crystal  symmetry  system  theory  remark  result
O adatom on Rh(111) with 2.5 Me-amd per nm² preadsorbed  -  1.57 nm² cell, Me-amd: N,N'-dimethylacetamidinate  r2SCAN+rVV10//rev-vdW-DF2  the same calculation in rev-vdW-DF2 missed its lab check on clean surfaces; the slab's lower magnetic state isn't used; the clean surface's cell may differ in width  ΔE_ads relative to the clean surface (positive = weaker adsorption) -0.04 eV
wurtzite ZnS alloyed with Cd at 4.17% of the cation sites  -  zero stress, single Zn46Cd2S48 SQS, monodomain state  r2SCAN+rVV10  not checked against measurements  piezoelectric tensor component d33 2.5 pm/V; piezoelectric tensor component d31 -1.6 pm/V; piezoelectric tensor component d15 -4.8 pm/V; d33,f piezo coefficient of a clamped thin film (c-axis direction) 1.49 pm/V
amorphous In-Ga mixed oxide with a molar In-to-Ga ratio of 2:1  -  Ga atom (bonded to 4 O; 2.60 Å from the defect) at interstitial H (charge -1; as a hydroxyl; nearest metals In at 2.5 Å, Ga at 2.6 Å, In at 2.6 Å, In at 2.7 Å and In at 3.3 Å)  LAK on r2SCAN geometries  such values missed their lab check; a learned potential made the glass; metals trap two of the electrons, and in HSE06 such forms are almost never as stable as charge +1  C_Q (e²qQ/h) of ⁷¹Ga 15.4 MHz
TiTaN2  I41/amd  Rh migration by the vacancy mechanism, an ordered alloy, on N's site, paired with a vacancy of N  optB86b-vdW on r2SCAN geometries  the same calculation in r2SCAN missed its lab check; diffusion in real samples may be far faster  Ea for diffusion, equilibrium cv, vs. N2 4.59 eV
pristine GaN(10-10)  -  surface N atom (bonded to 3 Ga, and to B of the adsorbate; level with the adsorbate-free surface's top heavy atom) beside reacted B2H6 (rearranged), coverage 1.01 × 10¹⁴ cm⁻²  HSE06 ΔSCF on r2SCAN+rVV10 geometries  its lab check passed, but had no case like this; other products may be lower  N 1s core-level binding energy (CLBE, from the surface's pre-adsorption vacuum level, aligned to one measured peak) 402.09 eV; N 1s binding energy shift relative to the substrate peak 0.30 eV
adsorbate-free Al(111) surface  -  ordered monolayer of the amine C18H39N (R-NH2 → RNH2*, R = octadecyl)  r2SCAN+rVV10 on rev-vdW-DF2 geometries  not checked against measurements; a thicker slab binds a little more weakly; a small difference, which magnifies errors  grafting energy per additional molecule between grafting densities of 3.63 and 4.15 nm⁻² (negative = favourable) -1.8 eV; grafting energy per additional molecule between grafting densities of 4.15 and 4.84 nm⁻² (negative = favourable) -1.5 eV
SiC  No. 186  molybdenum on the silicon sublattice at a threading edge dislocation with b = 1/3⟨11-20⟩, 4H stacking, [0001] line with b = 1/3⟨11-20⟩, glide on (1-100), lowest-energy reconstruction found for the core, single defect per 10.1 Å length of dislocation  r2SCAN  not checked against measurements  charge transition level ε(0/-1) at the dislocation core, relative to the bulk VBM 1.22 eV; (+2/+1) transition level above the bulk valence band maximum for the defect in bulk material 0.33 eV; (+1/0) transition level above the bulk valence band maximum for the defect in bulk material 0.87 eV
amorphous In-Ga oxide (In:Ga = 3:1)  -  In atom (bonded to 6 O at 2.18 to 2.39 Å), defect-free, quenched sample 5  LAK on r2SCAN geometries  such values missed their lab check, which had only other elements; a learned potential made the glass  QCC C_Q for In-115 176 MHz
Ge(111), with one Cl on each top Ge atom  -  recoil ejection of GeCl from the surface, kick along the outward normal to the group GeCl as a whole, which has 3 Ge-Ge bonds to the surface and whose Ge lies 2.16 Å below the highest atom, 1.25 nm² cell at 0 K, one trajectory after a recoil of 5.81 eV  r2SCAN molecular dynamics  -  potential energy gain after 181.24 fs 4.68 eV; potential energy gain after 221.42 fs 4.48 eV; potential energy gain after 261.61 fs 4.38 eV
amorphous In-Zn mixed oxide with a molar In-to-Zn ratio of 1:2  -  O atom (bonded to 2 In and 2 Zn; 3.46 Å from the defect) at an O vacancy (charge +2; the missing O was bonded to 2 In and 2 Zn; nearest metals Zn at 1.7 Å, In at 2.2 Å, In at 2.3 Å, Zn at 2.9 Å and Zn at 3.2 Å)  LAK on r2SCAN geometries  such values missed their lab check; a learned potential made the glass  oxygen-17 quadrupolar coupling C_Q -2.70 MHz
the gas-phase protolysis Ti(CH3)2Cp2 + HCl → Ti(CH3)2CpCl + CpH  -  -  PW6B95-D3(BJ)//ωB97X-D3(BJ)  the same calculation in ωB97M-V missed its lab check on transition metals' reaction enthalpies  H(products) − H(reactants) at 298 K -12.1 kJ mol⁻¹
amorphous In-Ga mixed oxide with a molar In-to-Ga ratio of 1:2  -  O atom (of a hydroxyl; neighbours Ga at 2.02 Å (which has 6 O), In at 2.26 Å (5 O), In at 2.35 Å (7 O); H at 0.994 Å; 0.99 Å from the defect) at interstitial H (charge -1; as a hydroxyl; nearest metals Ga at 2.3 Å, Ga at 2.5 Å, In at 2.5 Å, Ga at 2.9 Å and In at 3.0 Å)  r2SCAN  not checked against measurements; a learned potential made the glass; metals trap two of the electrons, and in HSE06 such forms are almost never as stable as charge +1; includes a lasting rearrangement of the glass; without the cell's charged background, about 0.2 eV higher per unit of positive charge; with the core hole its sign may differ  initial-state O 1s binding energy relative to the average for oxygen in the defect-free film 0.55 eV; initial-state O 1s core-level binding energy shift relative to the same atom in the defect-free structure 1.35 eV